At the ωB97X-D3(BJ) level, the entrance-channel complex of the protolysis WBr5(g) + (CH3)2NNH2(g) → W(CH3N(CH3)NH)Br4(g) + HBr(g) (multiplicity: doublet) shows a r_H–Br (bond formed during the reaction) of 2.94 Å and a Mayer bond order of the H–Br bond formed in the reaction of 0.00.